## CsK₂S₄Ta (Cmc2₁)
DFT (r2SCAN) results
density: 3.35 g/cm³
energy above competing phases: 28 meV/atom
cohesive energy: 4.25 eV/atom

## Sr2ZnIrO6 (I4/m)
DFT (r2SCAN) results
density: 7.10 g/cm³
cohesive energy: 4.93 eV/atom

## BiO₂Rb (C2/c)
DFT (r2SCAN) results
density: 6.34 g/cm³
cohesive energy: 3.64 eV/atom

## Ag2HgO2 (P43212)
DFT-PBE results
density: 8.61 g/cm³
energy above competing phases: -6 meV/atom
cohesive energy: 2.48 eV/atom

## Tl2PbTe2 (R-3m)
r²SCAN+rVV10 results
density: 8.40 g/cm³
energy above competing phases: 28 meV/atom
cohesive energy: 2.95 eV/atom

## USeS (P-62m)
DFT (r2SCAN) results
density: 8.73 g/cm³
energy above competing phases: 22 meV/atom
cohesive energy: 5.35 eV/atom
states at Fermi level: 0.04 per eV per atom

## KO₄ScSi (P31c)
DFT (r2SCAN) results
density: 2.51 g/cm³
cohesive energy: 6.08 eV/atom

## Cl₆Cs₂SbTl (Fm3̄m)
r²SCAN+rVV10 results
density: 3.81 g/cm³
energy above competing phases: 35 meV/atom
cohesive energy: 3.10 eV/atom

## Ac₂S₅Zr (Pbam)
DFT (r2SCAN) results
density: 5.98 g/cm³
energy above competing phases: 30 meV/atom
cohesive energy: 5.72 eV/atom

## Ti3Tc2 (I4/mmm)
DFT-PBEsol results
density: 7.54 g/cm³
states at Fermi level: 1.22 per eV per atom

## CsNa5S3 (Amm2)
DFT (r2SCAN) results
density: 2.62 g/cm³
energy above competing phases: 110 meV/atom
cohesive energy: 2.83 eV/atom

## MoO₆V₂ (P4₂/mnm)
DFT (r2SCAN) results
density: 5.26 g/cm³
energy above competing phases: 10 meV/atom
cohesive energy: 6.01 eV/atom
states at Fermi level: 0.39 per eV per atom

## Cu₃GdPtZn (P6̄m2)
DFT (r2SCAN) results
density: 10.64 g/cm³
energy above competing phases: 68 meV/atom
cohesive energy: 4.23 eV/atom
states at Fermi level: 0.39 per eV per atom

## Ga₂MgZr₃ (Pmma)
DFT (r2SCAN) results
density: 6.21 g/cm³
cohesive energy: 4.55 eV/atom
states at Fermi level: 0.49 per eV per atom

## Na3ScI2Br4 (C2/c)
r²SCAN+rVV10 results
density: 3.63 g/cm³
energy above competing phases: 25 meV/atom
cohesive energy: 3.35 eV/atom

## SbSnTi (Fddd)
DFT (r2SCAN) results
density: 7.28 g/cm³
energy above competing phases: 88 meV/atom
cohesive energy: 3.79 eV/atom
states at Fermi level: 0.53 per eV per atom